* Tl3Mg2NpSe6 (space group C2/m, No. 12): r2SCAN+rVV10 VB1–VB2 splitting in the spin channel of the VBM 0.07 eV
* CaMn2O2(PO4)2 (space group Fddd): r2SCAN+U VB1–VB2 splitting in the spin channel of the VBM 0.20 eV
* Cu3O3F (space group P-1, No. 2): r2SCAN VB1–VB2 splitting in the spin channel of the VBM 0.04 eV
* Gd2TeS2 (space group P-3m1, No. 164): r2SCAN+rVV10 VB1–VB2 splitting in the spin channel of the VBM 0.25 eV
* BaFe2Se4 (space group I4/m, No. 87): r2SCAN VB1–VB2 splitting in the spin channel of the VBM 0.23 eV
* PaOCl (space group R-3m): r2SCAN+rVV10 VB1–VB2 splitting in the spin channel of the VBM 0.03 eV
* CrVO3 (space group R3c): r2SCAN+U VB1–VB2 splitting in the spin channel of the VBM 0.00 eV
* TlBa2PrCu2O7 (space group P4/mmm, No. 123): r2SCAN VB1–VB2 splitting in the spin channel of the VBM 0.00 eV
* Tl2ScNpS4 (space group P2/m, No. 10): r2SCAN+rVV10 VB1–VB2 splitting in the spin channel of the VBM 0.43 eV
* K2VCl4F (space group P4/mmm): r2SCAN+U+rVV10 VB1–VB2 splitting in the spin channel of the VBM 0.00 eV
* C13H13BrCuN2O2 (space group P-1, No. 2): r2SCAN+rVV10 VB1–VB2 splitting in the spin channel of the VBM 0.13 eV
* Cu2FeGeS4 (space group I-4, No. 82): r2SCAN VB1–VB2 splitting in the spin channel of the VBM 0.06 eV
* Cs2WI2Cl4 (space group I4/mmm, No. 139): r2SCAN+U+rVV10 VB1–VB2 splitting in the spin channel of the VBM 0.00 eV
* C10H10N8Ni (space group P-1, No. 2): r2SCAN+rVV10 VB1–VB2 splitting in the spin channel of the VBM 0.02 eV
* Sr3Mn2TiO9 (space group P-3m1, No. 164): r2SCAN+U VB1–VB2 splitting in the spin channel of the VBM 0.00 eV
* Sr3ZnTc2O9 (space group P-3m1): r2SCAN VB1–VB2 splitting in the spin channel of the VBM 0.01 eV
* BaSr2Fe2O6 (space group I4/mmm, No. 139): r2SCAN+U VB1–VB2 splitting in the spin channel of the VBM 0.00 eV
* Tl4CePu3S8 (space group R-3m): r2SCAN+rVV10 VB1–VB2 splitting in the spin channel of the VBM 0.45 eV, ΔE to VB top of opposite spin 1.20 eV
* NpBr3 (space group P63/m): r2SCAN+rVV10 VB1–VB2 splitting in the spin channel of the VBM 0.00 eV
* MgGaCrO4 (space group P4122): r2SCAN+U VB1–VB2 splitting in the spin channel of the VBM 0.00 eV
* AgRuO3 (space group R-3, No. 148): r2SCAN VB1–VB2 splitting in the spin channel of the VBM 0.53 eV
* ordered K2.5Na0.5CeS3O12 (space group C2/m, No. 12): r2SCAN+U VB1–VB2 splitting in the spin channel of the VBM 0.00 eV, ΔE to VB top of opposite spin 2.09 eV
* Cs3KAg2F9 (space group P-3m1, No. 164): r2SCAN VB1–VB2 splitting in the spin channel of the VBM 0.25 eV
* Ag(BF4)3 (space group R3c, No. 161): r2SCAN VB1–VB2 splitting in the spin channel of the VBM 0.00 eV, ΔE to VB top of opposite spin 0.07 eV
* Tl2PuSbSe4 (space group P2/m, No. 10): r2SCAN+rVV10 VB1–VB2 splitting in the spin channel of the VBM 0.00 eV
* VC10N2H8F3 (space group I222, No. 23): r2SCAN+rVV10 VB1–VB2 splitting in the spin channel of the VBM 0.37 eV
* Cu3Al2(SeO3)6 (space group P21/c): r2SCAN VB1–VB2 splitting in the spin channel of the VBM 0.18 eV
* NaHoNiWO6 (space group P21): r2SCAN+U VB1–VB2 splitting in the spin channel of the VBM 0.00 eV
* RbLiNpSe3 (space group P21/m, No. 11): r2SCAN+rVV10 VB1–VB2 splitting in the spin channel of the VBM 0.02 eV
* RbBa2CrBr8 (space group P2/m, No. 10): r2SCAN+U+rVV10 VB1–VB2 splitting in the spin channel of the VBM 0.15 eV
* Mg2ZnNpO6 (space group R3, No. 146): r2SCAN VB1–VB2 splitting in the spin channel of the VBM 0.43 eV, ΔE to VB top of opposite spin 0.33 eV
* Na2CdCoO4 (space group I-4, No. 82): r2SCAN+U VB1–VB2 splitting in the spin channel of the VBM 0.00 eV